RPBE on r2SCAN geometries run on VN (P-6m2), Na migration by the interstitial mechanism (remark: not checked against measurements; a structure wasn't relaxed in its final electronic state) finished: migration barrier (along [001]) = 0.46 eV, migration barrier (in all three dimensions) = 0.91 eV, solution energy at the highest saddle (against bulk Na) = 12.01 eV
DFT-HSE06 run on polar orthorhombic hafnium oxide (Pca2₁), (Ti(Hf) + Hᵢ) complex, charge -3, spin 1, about C1 symmetry, nucleus: O with 3 Hf at 2.04 to 2.32 Å, 1 H at 2.15 Å and 1 Ti at 2.25 Å, 2.25 Å from the atom with the most spin (remark: the electron may be partly the host's own) finished: net p spin on the atom (in its PAW sphere) = -0.001 electrons
HSE06 ΔSCF on r2SCAN+rVV10 geometries run on bare monoclinic ZrO2(-111), Cl atom (bonded to Si; 1.9 Å above the adsorbate-free surface's top heavy atom) of intact adsorbed SiCl4, coverage 0.75 per nm² (remark: its lab check passed, but had no case like this; at best metastable, as a reacted form is lower) finished: core-level Cl 2p3/2 binding energy (from the vacuum level of the adsorbate-free surface, calibrated to one measured line) = 204.08 eV
B3LYP-D4/C-PCM run on the third transition state in the aqueous cleavage of the Si-N bond of SiF3-N(SiH3)2 (a cluster model of silicon nitride) by HF2⁻, 6 further explicit waters, etchant at 1 mol/L, associative path; at this point: 2 H transfers finished: Si-N distance (bond to the leaving group) = 1.887 Å, magnitude of the imaginary frequency = 539 cm-1
DFT-r2SCAN run on 2H-WSe2 (P63/mmc), O on Se's site next to interstitial H, 2H polytype, at the measured lattice, charge +1, C3v symmetry, local vibrational mode: the 3rd highest of 4 finished: harmonic wavenumber = 479 cm-1, harmonic wavenumber (D in place of the defect's H) = 466 cm-1, harmonic wavenumber (¹⁸O in place of ¹⁶O at the defect's O) = 455 cm-1
r2SCAN+rVV10//rev-vdW-DF2 run on reaction AlCl3* → AlCl2* + Cl* on Al-terminated γ-TiAl(110) precovered with 6.6 I per nm², A = 1.37 nm² (remark: the same calculation in rev-vdW-DF2 missed its lab check on clean surfaces' barriers; the surface itself rearranges; the barrier may be far too high, as the path may not begin at the reactant's lowest pose; may include a further rebuilding of the surface; the slab's lower magnetic state isn't used) finished: activation barrier from the adsorbed reactant = 0.93 eV
r2SCAN+rVV10 run on Al(111)-supported Pd2 cluster, most favorable adsorption geometry found, cluster unreacted with the surface (remark: this method missed its lab check; this method wrongly makes the bulk metal magnetic) finished: energy per atom relative to the bulk metal = -0.24 eV
r2SCAN on HSE06 geometries run on wurtzite AlN (P63mc), S on N's site next to Zr on Al's site, charge 0, spin 1, about C3v symmetry, nucleus: Al with 4 N at 1.83 to 1.91 Å, 3.2 Å from the atom with the most spin, mean of 6 alike finished: net spin on the atom (in its Voronoi cell) = 0.022 electrons
r2SCAN with semicore states run on amorphous oxide with a metal composition of In:Ga:Zn = 3:1:1, In atom (bonded to 5 O at 2.09 to 2.20 Å), melt-quench model no. 6, without defects (remark: such values missed their lab check, which had only other elements; a learned potential made the glass) finished: quadrupole coupling C_Q of ¹¹⁵In = 342 MHz
r2SCAN+rVV10 run on Y-P co-doped m-Hf₀.₅Zr₀.₅O₂ (P21/c), 6.25 cat% Y and 6.25 cat% P, zero stress, one Hf₁₄Zr₁₄Y₂P₂O₆₄ special quasirandom structure (SQS) finished: mean static permittivity (at fixed strain) = 18.0, lowest principal static permittivity (at fixed strain) = 15.2, middle principal static permittivity (at fixed strain) = 17.6, highest principal static permittivity (at fixed strain) = 21.3
DFT-r2SCAN run on amorphous oxide with a metal composition of In:Ga:Zn = 2:1:1, O atom (bonded to 2 In and 2 Zn; 3.10 Å from the defect) at an O vacancy holding one H (charge +1; as H on metal; the missing O was bonded to 1 In and 2 Ga; nearest metals Ga at 1.7 Å, Ga at 2.2 Å, In at 2.3 Å, In at 3.0 Å and Zn at 3.4 Å) (remark: not checked against measurements; a learned potential made the glass; without the cell's charged background, about 0.2 eV higher per unit of positive charge; with the core hole its sign may differ) finished: initial-state O 1s binding-energy shift (relative to its element's mean in the defect-free film) = 0.69 eV, initial-state O 1s binding-energy shift (relative to the same atom without the defect) = 0.03 eV
RPBE//r2SCAN+rVV10 run on bare Pt(111), reaction MoOCl4 → MoOCl3* + Cl* (dissociative adsorption), 1.07 nm² cell (remark: r2SCAN+rVV10 missed its lab check on barriers; a barrierless path may exist; a higher saddle may lie on the way; its electronic state is in doubt; the path was followed in a higher electronic state; the saddle covers only a later part of the step) finished: activation barrier (from the start of the path) = -0.01 eV, transition-state energy (relative to the separated reactants) = -0.18 eV, overall barrier (largest rise from any state to a later one) = 0.22 eV
ωB97X-D3(BJ) run on gas-phase conversion of NbBr₅ to Nb(SiCl₃)Br₄ via silylation by Si₂Cl₆ with release of SiBrCl₃ finished: activation entropy at 298 K and 1 bar (from separated reactants, singlet path) = -202.3 J/(mol K), zero-point contribution to the activation enthalpy (from separated reactants, singlet path) = 1.3 kJ/mol
DD-r2SCAN run on HfSiO4 (I41/amd), N on O's site, net spin 1 μB at charge 0 and 0 μB at charge -1 (remark: such barriers missed their lab check, and real ones can be far lower) finished: Marcus capture barrier (hole capture at charge -1) = 0.87 eV
PBEsol on HSE06 geometries run on carbon (C) (Fd3̄m), (O(C) + S(C)) complex, +1 charge state, S = 1/2, symmetry close to Cs finished: net spin on all the C atoms = 0.88 electrons, net spin on all the O atoms = 0.09 electrons, net spin on all the S atoms = 0.03 electrons
HISS run on α-quartz SiO2 (P3221), P on Si's site next to a vacancy of Si, net spin 1 μB at charge -2 and 0 μB at charge -3, in a metastable form at charge -3 (remark: one charge is never the lowest (negative U); an unsure charge correction; such values missed their lab check) finished: relaxation energy (charge -2, from the geometry of charge -3) = 1.54 eV, relaxation energy (charge -3, from the geometry of charge -2) = 1.97 eV
ωB97M-V/SMD//B3LYP-D4 with 12 explicit outer waters run on loss of H⁺ from [Te(C₄H₃O₆)(OH)₄]⁻ to give [Te(C₄H₂O₆)(OH)₄]²⁻ in aqueous solution, ligand, in any protonation state: L-tartrate (remark: this method missed its lab check; the method's mean absolute error on like measurements is 1.6 log units) finished: pKa at 25 °C = 0.4, standard Gibbs energy of reaction at 25 °C = 2.5 kJ/mol
DFT-r2SCAN run on dimolybdenum carbide (Mo₂C) (Pbcn), vacancy-assisted Y migration, replacing molybdenum, paired with a molybdenum vacancy, axes a < c < b, rich limits from the pure elements or spontaneous vacancy formation, competing compounds not considered (remark: this method missed its lab check; diffusion in real samples may be far faster) finished: activation energy of diffusion with equilibrium vacancies (Mo-rich) = 4.85 eV, activation energy of diffusion with equilibrium vacancies (C-rich) = 4.60 eV
r2SCAN with a full core hole run on melt-quenched amorphous InGaZnO₄ (quench rate 3 K/ps), O atom (of a hydroxyl; neighbours Zn at 2.10 Å (which has 4 O), In at 2.17 Å (5 O), In at 2.65 Å (6 O); H at 0.974 Å; 0.97 Å from the defect) at interstitial H (charge +1; as a hydroxyl; nearest metals Ga at 2.4 Å, Zn at 2.5 Å, In at 2.6 Å, In at 3.1 Å and Zn at 3.1 Å), 1 eV smearing, energy calibration from the experimental ZnO peak position (remark: not checked against measurements; a learned potential made the glass) finished: peak cross-section of the O K-edge absorption (1st of 3 peaks) = 1.29 Mb, peak cross-section of the O K-edge absorption (2nd of 3 peaks) = 1.02 Mb, peak cross-section of the O K-edge absorption (3rd of 3 peaks) = 0.42 Mb
r2SCAN+rVV10 run on hydroxylated cubic bixbyite In₂O₃(111) (3.4 bridging OH/nm²), C atom (in C2H6InO; bonded to 3 H and O) of the adsorbed product of the step O-InMe2* + H2O2 → O-InMe(OMe)* + H2O (earlier: InMe3 binds at O-H and loses Me as CH4), at a coverage of 0.56/nm² (remark: the product may have lower forms) finished: bond length C-H = 1.10 Å, bond length C-O = 1.42 Å, height above the adsorbate-free surface's top heavy atom = 2.5 Å
HSE06-D3(BJ)//r2SCAN+rVV10 with a ωB97M-V cluster correction run on (0001) face of beta-Si₃N₄ bearing 6.0 fluorine atoms and 6.0 NH groups per square nanometer, etch step (*N)2SiF2 + H2O(g) → (*N)SiF2(OH) + *NH (H2O breaking the Si-N back bond; once the site has reacted with 1 HF; the site also has a dative bond to *NH2), in-plane cell area of 1.50 nm² (remark: r2SCAN+rVV10 missed its lab check on barriers; a higher saddle may lie on the way; a lower path may exist; other bonds change too) finished: reverse barrier = 1.94 eV
harmonic transition-state theory on rev-vdW-DF2 run on CHCHCCO* → CHCHC* + CO* on Ir(100) (remark: this method missed its lab check on barriers) finished: log10 of the forward rate constant in s⁻¹ (200 °C) = 8.8, log10 of the forward rate constant in s⁻¹ (300 °C) = 9.7, log10 of the forward rate constant in s⁻¹ (400 °C) = 10.2, log10 of the backward rate constant in s⁻¹ (300 °C, per site at unit coverages) = 3.3
r2SCAN+rVV10 run on a 4-atom Mn cluster on TiN(111), with a full layer of F in the places of the next N (remark: an idealized termination; this method missed its lab check; reactions weren't searched for, so a lower one may exist) finished: energy of a form that breaks surface bonds, relative to the lowest intact form = -0.60 eV
PBEsol on r2SCAN+rVV10 geometries run on perovskite phase of LaLuO₃, film orientation (110), biaxial strain -2%, space group Pnma (No. 62), pseudocubic frame with a ≤ b (remark: this method missed its lab check) finished: optical permittivity along a = 4.73, optical permittivity along b = 4.73, optical permittivity along c = 4.52